DFT results

Crystal & Case & Method & Remark & Result \\
\hline
amorphous Ga-Zn oxide (Ga:Zn = 1:5) & O atom (bonded to 5 Zn at 1.99 to 2.34 Å), defect-free, quenched sample 5 & r²SCAN & such values missed their lab check; a learned potential made the glass & ¹⁷O quadrupolar coupling constant C_Q -1.17 MHz; electric field gradient asymmetry parameter 0.36 \\
a-In–Ga–Zn–O with cation ratio In:Ga:Zn = 1:4:1 & O atom (bonded to 2 Ga and 1 Zn at 1.82 to 2.06 Å), defect-free, quenched sample 5 & HSE06 on r2SCAN geometries & such values missed their lab check; a learned potential made the glass & ¹⁷O quadrupolar coupling constant C_Q 4.95 MHz \\
In-Zn-O in the amorphous phase (In:Zn at. ratio 1:3) & O atom (bonded to 1 In and 3 Zn; to 4 Zn without the defect; 2.95 Å from the defect) at an O vacancy (charge +2; the missing O was bonded to 1 In and 2 Zn; nearest metals Zn at 2.2 Å, In at 2.2 Å, Zn at 2.2 Å, Zn at 2.5 Å and Zn at 2.8 Å) & LAK on r2SCAN geometries & such values missed their lab check; a learned potential made the glass & ¹⁷O quadrupolar coupling constant C_Q 1.59 MHz \\
amorphous Ga2O3 & O atom (bonded to 3 Ga at 1.84 to 2.00 Å), defect-free, quenched sample 7 & r²SCAN & such values missed their lab check; a learned potential made the glass & ¹⁷O quadrupolar coupling constant C_Q 5.99 MHz; electric field gradient asymmetry parameter 0.30 \\
In-Ga-O in the amorphous phase (In:Ga at. ratio 2:1) & O atom (bonded to 3 In; 3.15 Å from the defect) at an O vacancy holding two H (charge 0; as two H on metals; the missing O was bonded to 4 In; nearest metals In at 2.2 Å, In at 2.2 Å, In at 2.3 Å, In at 2.4 Å and Ga at 3.7 Å) & r²SCAN & such values missed their lab check; a learned potential made the glass & ¹⁷O quadrupolar coupling constant C_Q 5.68 MHz; electric field gradient asymmetry parameter 0.32 \\
a-In–Ga–Zn–O with cation ratio In:Ga:Zn = 2:1:3 & O atom (bonded to 2 In and 2 Zn; 3.88 Å from the defect) at interstitial H (charge -1; as a hydroxyl; nearest metals Ga at 2.3 Å, In at 2.7 Å, Zn at 2.7 Å, In at 2.9 Å and In at 3.0 Å) & LAK on r2SCAN geometries & such values missed their lab check; a learned potential made the glass; the structure isn't a minimum in HSE06; it may ionize in a larger cell; metals trap two of the electrons, and in HSE06 such forms are almost never as stable as charge +1; the sign means little, as η is near 1 & ¹⁷O quadrupolar coupling constant C_Q -1.99 MHz \\
In-Zn-O in the amorphous phase (In:Zn at. ratio 5:1) & O atom (bonded to 4 In and 1 Zn; 3.97 Å from the defect) at interstitial H (charge +1; as a hydroxyl; nearest metals In at 2.6 Å, In at 2.6 Å, In at 2.6 Å, In at 2.8 Å and Zn at 2.8 Å) & HSE06 on r2SCAN geometries & such values missed their lab check; a learned potential made the glass; includes a lasting rearrangement of the glass & ¹⁷O quadrupolar coupling constant C_Q 1.51 MHz \\
amorphous In-Ga-Zn oxide (In:Ga:Zn = 1:3:6) & O atom (bonded to 1 In, 1 Ga and 1 Zn; 2.65 Å from the defect) at interstitial H (charge +1; as a hydroxyl; nearest metals Ga at 2.5 Å, Zn at 2.6 Å, In at 3.0 Å, Zn at 3.0 Å and Zn at 3.1 Å) & HSE06 on r2SCAN geometries & such values missed their lab check; a learned potential made the glass & ¹⁷O quadrupolar coupling constant C_Q 4.77 MHz \\
Ga-Zn-O in the amorphous phase (Ga:Zn at. ratio 1:2) & O atom (bonded to 1 Ga and 3 Zn at 1.85 to 2.13 Å), defect-free, quenched sample 5 & HSE06 on r2SCAN geometries & such values missed their lab check; a learned potential made the glass; the sign means little, as η is near 1 & ¹⁷O quadrupolar coupling constant C_Q 2.82 MHz \\
a-In–Ga–Zn–O with cation ratio In:Ga:Zn = 4:1:1 & O atom (bonded to 3 In at 2.03 to 2.11 Å), defect-free, quenched sample 7 & r²SCAN & such values missed their lab check; a learned potential made the glass & ¹⁷O quadrupolar coupling constant C_Q 4.69 MHz; electric field gradient asymmetry parameter 0.31 \\
amorphous In-Ga-Zn oxide (In:Ga:Zn = 1:3:2) & O atom (bonded to 2 Ga and 1 Zn; 3.49 Å from the defect) at an O vacancy holding two H (charge +2; as one H on metal and a hydroxyl; the missing O was bonded to 2 Ga and 2 Zn; nearest metals Zn at 1.5 Å, Ga at 1.9 Å, Zn at 2.2 Å, Ga at 2.3 Å and Ga at 3.3 Å) & r²SCAN & such values missed their lab check; a learned potential made the glass & ¹⁷O quadrupolar coupling constant C_Q 5.60 MHz; electric field gradient asymmetry parameter 0.24 \\
In-Zn-O in the amorphous phase (In:Zn at. ratio 1:2) & O atom (bonded to 1 In and 3 Zn; 3.36 Å from the defect) at an O vacancy with one H 2.9 Å away (charge -1; as H on metal; the missing O was bonded to 4 Zn; the metals nearest to the vacant site are Zn at 1.5 Å, Zn at 1.6 Å, Zn at 1.8 Å, Zn at 2.3 Å and Zn at 3.2 Å) & r²SCAN & such values missed their lab check; a learned potential made the glass; it may ionize in a larger cell; metals trap two of the electrons, and in HSE06 such forms are almost never as stable as charge +1 & ¹⁷O quadrupolar coupling constant C_Q -1.35 MHz; electric field gradient asymmetry parameter 0.46 \\
a-In–Ga–Zn–O with cation ratio In:Ga:Zn = 3:1:1 & O atom (neighbours In at 2.15 Å (which has 5 O), In at 2.17 Å (5 O), In at 2.27 Å (6 O), In at 2.38 Å (6 O); 2.65 Å from the defect) at an O vacancy (charge +2; the missing O was bonded to 4 In; nearest metals In at 2.2 Å, In at 2.4 Å, In at 2.5 Å, In at 2.8 Å and Zn at 3.3 Å) & HSE06 on r2SCAN geometries & such values missed their lab check; a learned potential made the glass; includes a lasting rearrangement of the glass; the sign means little, as η is near 1 & ¹⁷O quadrupolar coupling constant C_Q 2.90 MHz; electric field gradient asymmetry parameter 1 \\
Ga-Zn-O in the amorphous phase (Ga:Zn at. ratio 2:1) & O atom (bonded to 2 Ga and 1 Zn; 3.02 Å from the defect) at interstitial H (charge -1; as a hydroxyl; nearest metals Zn at 2.3 Å, Ga at 2.4 Å, Ga at 2.5 Å, Zn at 2.6 Å and Ga at 3.3 Å) & r²SCAN & such values missed their lab check; a learned potential made the glass; it may ionize in a larger cell; metals trap two of the electrons & ¹⁷O quadrupolar coupling constant C_Q 5.23 MHz; electric field gradient asymmetry parameter 0.30 \\
a-In–Ga–Zn–O with cation ratio In:Ga:Zn = 3:2:1 & O atom (bonded to 2 In and 1 Ga; 3.08 Å from the defect) at interstitial H (charge +1; as a hydroxyl; nearest metals Ga at 2.4 Å, In at 2.5 Å, In at 2.8 Å, In at 2.9 Å and In at 3.0 Å) & HSE06 on r2SCAN geometries & such values missed their lab check; a learned potential made the glass & ¹⁷O quadrupolar coupling constant C_Q 5.59 MHz \\
Ga-Zn-O in the amorphous phase (Ga:Zn at. ratio 5:1) & O atom (neighbours Ga at 1.84 Å (which has 4 O), Ga at 1.95 Å (4 O), Ga at 2.09 Å (4 O); 1.99 Å from the defect) at an O vacancy (charge +2; the missing O was bonded to 3 Ga; nearest metals Ga at 1.7 Å, Ga at 2.4 Å, Ga at 2.7 Å, Ga at 2.9 Å and Ga at 3.2 Å) & LAK on r2SCAN geometries & such values missed their lab check; a learned potential made the glass & ¹⁷O quadrupolar coupling constant C_Q 6.03 MHz; electric field gradient asymmetry parameter 0.64 \\
In-Zn-O in the amorphous phase (In:Zn at. ratio 1:1) & O atom (bonded to 4 In; 3.31 Å from the defect) at interstitial H (charge +1; as a hydroxyl; nearest metals In at 2.6 Å, In at 2.6 Å, In at 2.8 Å, Zn at 2.9 Å and Zn at 3.1 Å) & HSE06 on r2SCAN geometries & such values missed their lab check; a learned potential made the glass & ¹⁷O quadrupolar coupling constant C_Q 2.63 MHz \\
In-Ga-O in the amorphous phase (In:Ga at. ratio 3:1) & O atom (bonded to 2 In and 1 Ga; 3.63 Å from the defect) at an O vacancy holding two H (charge +2; as one H on metal and a hydroxyl; the missing O was bonded to 3 In and 1 Ga; nearest metals Ga at 2.0 Å, In at 2.1 Å, In at 2.2 Å, In at 2.4 Å and In at 3.6 Å) & LAK on r2SCAN geometries & such values missed their lab check; a learned potential made the glass & ¹⁷O quadrupolar coupling constant C_Q 5.37 MHz \\
a-In2O3 & O atom (bonded to 4 In at 2.07 to 2.38 Å), defect-free, quenched sample 6 & HSE06 on r2SCAN geometries & such values missed their lab check; a learned potential made the glass & ¹⁷O quadrupolar coupling constant C_Q 3.02 MHz \\
In-Zn-O in the amorphous phase (In:Zn at. ratio 1:5) & O atom (bonded to 1 In and 3 Zn; 3.72 Å from the defect) at interstitial H (charge +1; as a hydroxyl; nearest metals Zn at 2.4 Å, Zn at 2.4 Å, Zn at 2.5 Å, Zn at 2.8 Å and Zn at 2.8 Å) & HSE06 on r2SCAN geometries & such values missed their lab check; a learned potential made the glass & ¹⁷O quadrupolar coupling constant C_Q -1.82 MHz \\
amorphous In-Ga-Zn oxide (In:Ga:Zn = 2:3:1) & O atom (bonded to 1 In and 3 Ga; 3.02 Å from the defect) at an O vacancy with one H 6.0 Å away (charge -1; as H on metal; the missing O was bonded to 1 In and 2 Ga; the metals nearest to the vacant site are In at 2.0 Å, Zn at 2.3 Å, Ga at 2.5 Å, Ga at 3.0 Å and In at 3.1 Å) & HSE06 on r2SCAN geometries & such values missed their lab check; a learned potential made the glass; it may ionize in a larger cell; metals trap two of the electrons, and in HSE06 such forms are almost never as stable as charge +1 & ¹⁷O quadrupolar coupling constant C_Q -2.95 MHz \\
In-Ga-O in the amorphous phase (In:Ga at. ratio 1:2) & O atom (bonded to 1 In and 2 Ga; 2.63 Å from the defect) at an O vacancy holding one H (charge +1; as H on metal; the missing O was bonded to 3 Ga; nearest metals Ga at 1.7 Å, Ga at 1.9 Å, Ga at 2.2 Å, In at 3.2 Å and Ga at 3.7 Å) & r²SCAN & such values missed their lab check; a learned potential made the glass; includes a lasting rearrangement of the glass & ¹⁷O quadrupolar coupling constant C_Q 5.44 MHz; electric field gradient asymmetry parameter 0.81 \\
a-InGaZnO4 at a low density of 4.75 g/cm³ & O atom (bonded to 1 In and 2 Zn; to 2 In and 2 Zn without the defect; 3.98 Å from the defect) at interstitial H (charge -1; as a hydroxyl; nearest metals Zn at 2.6 Å, Zn at 2.7 Å, In at 3.0 Å, Ga at 3.5 Å and In at 3.8 Å) & r²SCAN & such values missed their lab check; a learned potential made the glass; the structure isn't a minimum in HSE06; metals trap two of the electrons, and in HSE06 such forms are almost never as stable as charge +1; includes a lasting rearrangement of the glass & ¹⁷O quadrupolar coupling constant C_Q -3.38 MHz; electric field gradient asymmetry parameter 0.58 \\
a-In–Ga–Zn–O with cation ratio In:Ga:Zn = 5:1:6 & O atom (bonded to 1 In, 1 Ga and 2 Zn; 2.87 Å from the defect) at interstitial H (charge -1; as H on metal; nearest metals In at 1.9 Å, In at 2.1 Å, Zn at 2.7 Å, Zn at 2.9 Å and In at 3.1 Å) & LAK on r2SCAN geometries & such values missed their lab check; a learned potential made the glass; usually not the lowest form at this charge & ¹⁷O quadrupolar coupling constant C_Q -2.01 MHz \\